Computed values

| Compound | Space group | Case | Functional | Remark | Result |
|---|---|---|---|---|---|
| cubic BN (boron nitride) | F$\bar{4}$3m | titanium-on-boron substitution, total magnetic moment 0 μB for q = +1 and 1 μB for q = 0 | DFT-r2SCAN | such values missed their lab check | Franck–Condon shift d$_{FC}$ in charge state +1, from the geometry of charge state 0 0.49 eV; electron–phonon coupling strength (Huang–Rhys factor) in charge state +1, from the geometry of charge state 0 4.0; effective mode energy in charge state +1, one-dimensional +1/0 configuration coordinate 108 meV; Franck–Condon shift d$_{FC}$ in charge state 0, from the geometry of charge state +1 0.50 eV; electron–phonon coupling strength (Huang–Rhys factor) in charge state 0, from the geometry of charge state +1 4.1; effective mode energy in charge state 0, one-dimensional +1/0 configuration coordinate 111 meV |
| cubic Y2O3 | Ia-3 | vacancy of Y, on the Y site with 6 O neighbours at a mean 2.28 Å, net spin 1 μB at charge -2 and 0 μB at charge -3 | DFT-r2SCAN | one charge is never the lowest (negative U); such values missed their lab check | Franck–Condon shift d$_{FC}$ in charge state -2, from the geometry of charge state -3 0.44 eV; electron–phonon coupling strength (Huang–Rhys factor) in charge state -2, from the geometry of charge state -3 9.4; effective mode energy in charge state -2, one-dimensional -2/-3 configuration coordinate 27 meV; Franck–Condon shift d$_{FC}$ in charge state -3, from the geometry of charge state -2 0.98 eV; electron–phonon coupling strength (Huang–Rhys factor) in charge state -3, from the geometry of charge state -2 22; effective mode energy in charge state -3, one-dimensional -2/-3 configuration coordinate 38 meV |
| cubic boron arsenide | F$\bar{4}$3m | missing arsenic atom, total magnetic moment 1 μB for q = 0 and 0 μB for q = -1 | DFT-HSE06 | the same atoms are lower as another defect; the spin is unsure; may be a broken-symmetry spin state; such values missed their lab check | Franck–Condon shift d$_{FC}$ in charge state 0, from the geometry of charge state -1 0.06 eV; electron–phonon coupling strength (Huang–Rhys factor) in charge state 0, from the geometry of charge state -1 2.3; effective mode energy in charge state 0, one-dimensional 0/-1 configuration coordinate 27 meV; Franck–Condon shift d$_{FC}$ in charge state -1, from the geometry of charge state 0 0.06 eV; electron–phonon coupling strength (Huang–Rhys factor) in charge state -1, from the geometry of charge state 0 2.2; effective mode energy in charge state -1, one-dimensional 0/-1 configuration coordinate 27 meV |
| beta-Ga2O3 | C2/m | vacancy of Ga next to interstitial H, on the Ga site with 4 O neighbours at a mean 1.84 Å, net spin 1 μB at charge +1 and 2 μB at charge 0, in a metastable form at charge +1 | HISS | may be a broken-symmetry spin state; one charge is never the lowest (negative U); the spin is unsure; such values missed their lab check | Franck–Condon shift d$_{FC}$ in charge state +1, from the geometry of charge state 0 1.42 eV; electron–phonon coupling strength (Huang–Rhys factor) in charge state +1, from the geometry of charge state 0 34; effective mode energy in charge state +1, one-dimensional +1/0 configuration coordinate 37 meV; Franck–Condon shift d$_{FC}$ in charge state 0, from the geometry of charge state +1 1.50 eV; electron–phonon coupling strength (Huang–Rhys factor) in charge state 0, from the geometry of charge state +1 33; effective mode energy in charge state 0, one-dimensional +1/0 configuration coordinate 41 meV |
| hexagonal indium nitride | - | carbon-on-nitrogen substitution | DFT-HSE06 | an unsure finite-size correction; unreliable, as a larger cell changes the relaxation energy greatly; this method missed its lab check on levels | Franck–Condon shift for hole capture at charge -1 0.30 eV |
| CuAu-I ordered InGaAs$_2$ | - | silver-on-gallium substitution, total magnetic moment 1 μB for q = -1 and 0 μB for q = -2 | HISS | such values missed their lab check | Franck–Condon shift d$_{FC}$ in charge state -1, from the geometry of charge state -2 0.10 eV; electron–phonon coupling strength (Huang–Rhys factor) in charge state -1, from the geometry of charge state -2 7.4; effective mode energy in charge state -1, one-dimensional -1/-2 configuration coordinate 12 meV; Franck–Condon shift d$_{FC}$ in charge state -2, from the geometry of charge state -1 0.11 eV; electron–phonon coupling strength (Huang–Rhys factor) in charge state -2, from the geometry of charge state -1 7.7; effective mode energy in charge state -2, one-dimensional -1/-2 configuration coordinate 12 meV |
| wurtzite zinc oxide | P6$_3$mc | native oxygen interstitial, total magnetic moment 1 μB for q = +1 and 0 μB for q = 0 | DFT-r2SCAN | one charge would lose its carrier to a band; from an extrapolated curve; such values missed their lab check | Franck–Condon shift d$_{FC}$ in charge state +1, from the geometry of charge state 0 0.58 eV; electron–phonon coupling strength (Huang–Rhys factor) in charge state +1, from the geometry of charge state 0 23 |
| alpha-quartz silica | - | fluorine-on-oxygen substitution neighboring a missing oxygen atom, total magnetization (μB): 0 for q = +3, 1 for q = +2, metastable minimum for q = +2 | HISS | one charge is never the lowest (negative U); the pair isn't bound at some charges; an unsure charge correction; such values missed their lab check | Franck–Condon shift d$_{FC}$ in charge state +3, from the geometry of charge state +2 2.39 eV |
| diamond cubic silicon | Fd$\bar{3}$m | substitutional indium neighboring substitutional indium, total magnetic moment 0 μB for q = 0 and 1 μB for q = -1 | HISS | such values missed their lab check | Franck–Condon shift d$_{FC}$ in charge state 0, from the geometry of charge state -1 0.20 eV; electron–phonon coupling strength (Huang–Rhys factor) in charge state 0, from the geometry of charge state -1 12; effective mode energy in charge state 0, one-dimensional 0/-1 configuration coordinate 17 meV; Franck–Condon shift d$_{FC}$ in charge state -1, from the geometry of charge state 0 0.23 eV; electron–phonon coupling strength (Huang–Rhys factor) in charge state -1, from the geometry of charge state 0 11; effective mode energy in charge state -1, one-dimensional 0/-1 configuration coordinate 21 meV |
| β-silicon carbide | - | molybdenum-on-silicon substitution, total magnetic moment 0 μB for q = +2 and 1 μB for q = +1 | DD-r2SCAN | such values missed their lab check | Franck–Condon shift d$_{FC}$ in charge state +2, from the geometry of charge state +1 0.33 eV; electron–phonon coupling strength (Huang–Rhys factor) in charge state +2, from the geometry of charge state +1 3.9; effective mode energy in charge state +2, one-dimensional +2/+1 configuration coordinate 79 meV; Franck–Condon shift d$_{FC}$ in charge state +1, from the geometry of charge state +2 0.34 eV; electron–phonon coupling strength (Huang–Rhys factor) in charge state +1, from the geometry of charge state +2 3.9; effective mode energy in charge state +1, one-dimensional +2/+1 configuration coordinate 79 meV |
| zincblende zinc selenide | F$\bar{4}$3m | missing selenium atom, total magnetic moment 1 μB for q = +1 and 0 μB for q = 0 | DFT-HSE06 | one charge is never the lowest (negative U); such values missed their lab check | Franck–Condon shift d$_{FC}$ in charge state 0, from the geometry of charge state +1 1.25 eV |
| A-type lanthana | - | antimony-on-lanthanum substitution, total magnetization (μB): 1 for q = -1, 0 for q = -2, metastable minimum for q = -1 | DFT-HSE06 | one charge is never the lowest (negative U); such values missed their lab check | Franck–Condon shift d$_{FC}$ in charge state -1, from the geometry of charge state -2 0.98 eV; electron–phonon coupling strength (Huang–Rhys factor) in charge state -1, from the geometry of charge state -2 39; effective mode energy in charge state -1, one-dimensional -1/-2 configuration coordinate 19 meV; Franck–Condon shift d$_{FC}$ in charge state -2, from the geometry of charge state -1 1.09 eV; electron–phonon coupling strength (Huang–Rhys factor) in charge state -2, from the geometry of charge state -1 40; effective mode energy in charge state -2, one-dimensional -1/-2 configuration coordinate 22 meV |
| HfZrO$_4$ (HZO) | Pc | interstitial nitrogen, total magnetization (μB): 0 for q = +5, 1 for q = +4, metastable minimum for q = +4 | DFT-HSE06 | one charge is never the lowest (negative U); an unsure charge correction; a lower structure may be missing; such values missed their lab check | Franck–Condon shift d$_{FC}$ in charge state +5, from the geometry of charge state +4 1.68 eV; Franck–Condon shift d$_{FC}$ in charge state +4, from the geometry of charge state +5 4.10 eV |
| baddeleyite (zirconium dioxide) | - | arsenic-on-oxygen substitution, 3-fold Zr-coordinated O site, mean distance 2.09 Å, total magnetic moment 1 μB for q = 0 and 0 μB for q = -1 | HISS | it has rearranged away from the named sites; one charge is never the lowest (negative U); such values missed their lab check | Franck–Condon shift d$_{FC}$ in charge state 0, from the geometry of charge state -1 0.94 eV; electron–phonon coupling strength (Huang–Rhys factor) in charge state 0, from the geometry of charge state -1 23; effective mode energy in charge state 0, one-dimensional 0/-1 configuration coordinate 34 meV; Franck–Condon shift d$_{FC}$ in charge state -1, from the geometry of charge state 0 0.97 eV; electron–phonon coupling strength (Huang–Rhys factor) in charge state -1, from the geometry of charge state 0 23; effective mode energy in charge state -1, one-dimensional 0/-1 configuration coordinate 36 meV |
| rutile germania | - | cadmium-on-germanium substitution, total magnetic moment 2 μB for q = 0 and 1 μB for q = -1 | DFT-r2SCAN | from an extrapolated curve; such values missed their lab check | Franck–Condon shift d$_{FC}$ in charge state 0, from the geometry of charge state -1 0.49 eV; electron–phonon coupling strength (Huang–Rhys factor) in charge state 0, from the geometry of charge state -1 6.5 |
| α-aluminum oxide | - | nickel-on-aluminum substitution, total magnetic moment 1 μB for q = 0 and 2 μB for q = -1 | HISS | such values missed their lab check | Franck–Condon shift d$_{FC}$ in charge state 0, from the geometry of charge state -1 1.38 eV; electron–phonon coupling strength (Huang–Rhys factor) in charge state 0, from the geometry of charge state -1 19; effective mode energy in charge state 0, one-dimensional 0/-1 configuration coordinate 66 meV; Franck–Condon shift d$_{FC}$ in charge state -1, from the geometry of charge state 0 1.53 eV; electron–phonon coupling strength (Huang–Rhys factor) in charge state -1, from the geometry of charge state 0 21; effective mode energy in charge state -1, one-dimensional 0/-1 configuration coordinate 64 meV |
| α-gallium nitride | - | calcium-on-gallium substitution neighboring a missing gallium atom, total magnetic moment 2 μB for q = +2 and 1 μB for q = +1 | DFT-r2SCAN | the same atoms are lower as another defect; one charge would lose its carrier to a band; from an extrapolated curve; such values missed their lab check | Franck–Condon shift d$_{FC}$ in charge state +2, from the geometry of charge state +1 0.40 eV; electron–phonon coupling strength (Huang–Rhys factor) in charge state +2, from the geometry of charge state +1 11 |
| β-silicon nitride | P6$_3$/m | phosphorus-on-silicon substitution neighboring interstitial oxygen, total magnetization (μB): 0 for q = +1, 1 for q = 0, metastable minimum for q = 0 | DFT-r2SCAN | the pair isn't bound at some charges; such values missed their lab check | Franck–Condon shift d$_{FC}$ in charge state +1, from the geometry of charge state 0 1.82 eV; electron–phonon coupling strength (Huang–Rhys factor) in charge state +1, from the geometry of charge state 0 30; effective mode energy in charge state +1, one-dimensional +1/0 configuration coordinate 58 meV; Franck–Condon shift d$_{FC}$ in charge state 0, from the geometry of charge state +1 1.30 eV; electron–phonon coupling strength (Huang–Rhys factor) in charge state 0, from the geometry of charge state +1 21; effective mode energy in charge state 0, one-dimensional +1/0 configuration coordinate 57 meV |
| C | Fd-3m | interstitial C, net spin 1 μB at charge -1 and 0 μB at charge -2, in a metastable form at charge -1 | DFT-r2SCAN | one charge would lose its carrier to a band; such values missed their lab check | Franck–Condon shift d$_{FC}$ in charge state -1, from the geometry of charge state -2 0.07 eV; electron–phonon coupling strength (Huang–Rhys factor) in charge state -1, from the geometry of charge state -2 0.85; effective mode energy in charge state -1, one-dimensional -1/-2 configuration coordinate 86 meV; Franck–Condon shift d$_{FC}$ in charge state -2, from the geometry of charge state -1 0.07 eV; electron–phonon coupling strength (Huang–Rhys factor) in charge state -2, from the geometry of charge state -1 0.84; effective mode energy in charge state -2, one-dimensional -1/-2 configuration coordinate 86 meV |
| bixbyite indium(III) oxide | Ia$\bar{3}$ | interstitial fluorine neighboring interstitial hydrogen, total magnetic moment 1 μB for q = +1 and 0 μB for q = 0 | DFT-HSE06 | from an extrapolated curve; such values missed their lab check | Franck–Condon shift d$_{FC}$ in charge state +1, from the geometry of charge state 0 0.77 eV; electron–phonon coupling strength (Huang–Rhys factor) in charge state +1, from the geometry of charge state 0 28 |
| zincblende zinc telluride | - | missing zinc atom, total magnetic moment 1 μB for q = -1 and 0 μB for q = -2 | DFT-r2SCAN | depends on the cell's size; such values missed their lab check | Franck–Condon shift d$_{FC}$ in charge state -1, from the geometry of charge state -2 0.06 eV; electron–phonon coupling strength (Huang–Rhys factor) in charge state -1, from the geometry of charge state -2 3.9; effective mode energy in charge state -1, one-dimensional -1/-2 configuration coordinate 9 meV; Franck–Condon shift d$_{FC}$ in charge state -2, from the geometry of charge state -1 0.07 eV; electron–phonon coupling strength (Huang–Rhys factor) in charge state -2, from the geometry of charge state -1 5.0; effective mode energy in charge state -2, one-dimensional -1/-2 configuration coordinate 11 meV |
| rutile titanium dioxide | - | iron-on-titanium substitution, total magnetic moment 5 μB for q = -1 and 4 μB for q = -2 | HISS | depends on the cell's size; such values missed their lab check | Franck–Condon shift d$_{FC}$ in charge state -1, from the geometry of charge state -2 0.98 eV; electron–phonon coupling strength (Huang–Rhys factor) in charge state -1, from the geometry of charge state -2 14; effective mode energy in charge state -1, one-dimensional -1/-2 configuration coordinate 62 meV; Franck–Condon shift d$_{FC}$ in charge state -2, from the geometry of charge state -1 0.94 eV; electron–phonon coupling strength (Huang–Rhys factor) in charge state -2, from the geometry of charge state -1 15; effective mode energy in charge state -2, one-dimensional -1/-2 configuration coordinate 58 meV |
| m-hafnia | - | carbon-on-oxygen substitution neighboring a missing oxygen atom, O sites: CN = 4 to Hf, d$_{avg}$ = 2.20 Å, and CN = 4 to Hf, d$_{avg}$ = 2.20 Å, M = 1 μB (q = -1), 0 μB (q = -2), metastable at q = -1 | DFT-HSE06 | such values missed their lab check | Franck–Condon shift d$_{FC}$ in charge state -1, from the geometry of charge state -2 0.91 eV; electron–phonon coupling strength (Huang–Rhys factor) in charge state -1, from the geometry of charge state -2 27; effective mode energy in charge state -1, one-dimensional -1/-2 configuration coordinate 26 meV; Franck–Condon shift d$_{FC}$ in charge state -2, from the geometry of charge state -1 0.88 eV; electron–phonon coupling strength (Huang–Rhys factor) in charge state -2, from the geometry of charge state -1 26; effective mode energy in charge state -2, one-dimensional -1/-2 configuration coordinate 26 meV |
| zincblende gallium phosphide | - | silver-on-gallium substitution, total magnetic moment 1 μB for q = -1 and 0 μB for q = -2 | HISS | such values missed their lab check | Franck–Condon shift d$_{FC}$ in charge state -1, from the geometry of charge state -2 0.15 eV; electron–phonon coupling strength (Huang–Rhys factor) in charge state -1, from the geometry of charge state -2 7.5; effective mode energy in charge state -1, one-dimensional -1/-2 configuration coordinate 18 meV; Franck–Condon shift d$_{FC}$ in charge state -2, from the geometry of charge state -1 0.16 eV; electron–phonon coupling strength (Huang–Rhys factor) in charge state -2, from the geometry of charge state -1 7.7; effective mode energy in charge state -2, one-dimensional -1/-2 configuration coordinate 19 meV |
| 2H-aluminum nitride | - | native nitrogen interstitial, total magnetic moment 2 μB for q = +1 and 1 μB for q = 0 | DD-r2SCAN | such values missed their lab check | Franck–Condon shift d$_{FC}$ in charge state +1, from the geometry of charge state 0 1.40 eV; electron–phonon coupling strength (Huang–Rhys factor) in charge state +1, from the geometry of charge state 0 28; effective mode energy in charge state +1, one-dimensional +1/0 configuration coordinate 47 meV; Franck–Condon shift d$_{FC}$ in charge state 0, from the geometry of charge state +1 1.26 eV; electron–phonon coupling strength (Huang–Rhys factor) in charge state 0, from the geometry of charge state +1 21; effective mode energy in charge state 0, one-dimensional +1/0 configuration coordinate 54 meV |
| zincblende gallium arsenide | F$\bar{4}$3m | sulfur-on-arsenic substitution neighboring interstitial hydrogen, total magnetization (μB): 0 for q = +2, 1 for q = +1, metastable minimum for q = +1 | HISS | one charge is never the lowest (negative U); the pair isn't bound at some charges; such values missed their lab check | Franck–Condon shift d$_{FC}$ in charge state +2, from the geometry of charge state +1 0.50 eV; electron–phonon coupling strength (Huang–Rhys factor) in charge state +2, from the geometry of charge state +1 21; effective mode energy in charge state +2, one-dimensional +2/+1 configuration coordinate 24 meV; Franck–Condon shift d$_{FC}$ in charge state +1, from the geometry of charge state +2 0.38 eV; electron–phonon coupling strength (Huang–Rhys factor) in charge state +1, from the geometry of charge state +2 19; effective mode energy in charge state +1, one-dimensional +2/+1 configuration coordinate 19 meV |
| 2H-tungsten diselenide | - | rhenium-on-tungsten substitution, total magnetic moment 0 μB for q = +1 and 1 μB for q = 0 | DD-r2SCAN | such values missed their lab check | Franck–Condon shift d$_{FC}$ in charge state +1, from the geometry of charge state 0 0.26 eV; electron–phonon coupling strength (Huang–Rhys factor) in charge state +1, from the geometry of charge state 0 18; effective mode energy in charge state +1, one-dimensional +1/0 configuration coordinate 15 meV; effective mode energy in charge state 0, one-dimensional +1/0 configuration coordinate 14 meV; full width at half maximum of the emission band at 0 K for hole capture at charge 0 0.15 eV |
| bromellite (beryllium oxide) | - | fluorine-on-oxygen substitution, total magnetic moment 0 μB for q = -1 and 1 μB for q = -2 | DD-r2SCAN | one charge is never the lowest (negative U); such values missed their lab check | Franck–Condon shift d$_{FC}$ in charge state -1, from the geometry of charge state -2 2.04 eV; electron–phonon coupling strength (Huang–Rhys factor) in charge state -1, from the geometry of charge state -2 27; effective mode energy in charge state -1, one-dimensional -1/-2 configuration coordinate 68 meV; Franck–Condon shift d$_{FC}$ in charge state -2, from the geometry of charge state -1 1.75 eV; electron–phonon coupling strength (Huang–Rhys factor) in charge state -2, from the geometry of charge state -1 25; effective mode energy in charge state -2, one-dimensional -1/-2 configuration coordinate 64 meV |
| rhombohedral perovskite LAO | - | tin-on-aluminum substitution, total magnetic moment 1 μB for q = 0 and 0 μB for q = -1 | DFT-HSE06 | one charge is never the lowest (negative U); from an extrapolated curve; such values missed their lab check | Franck–Condon shift d$_{FC}$ in charge state -1, from the geometry of charge state 0 1.39 eV; electron–phonon coupling strength (Huang–Rhys factor) in charge state -1, from the geometry of charge state 0 37 |
| tetragonal HfSiO$_4$ (hafnium silicate) | I4$_1$/amd | fluorine-on-oxygen substitution, total magnetic moment 0 μB for q = +1 and 1 μB for q = 0 | DD-r2SCAN | one charge is never the lowest (negative U); such values missed their lab check | Franck–Condon shift d$_{FC}$ in charge state +1, from the geometry of charge state 0 3.45 eV; Franck–Condon shift d$_{FC}$ in charge state 0, from the geometry of charge state +1 1.22 eV |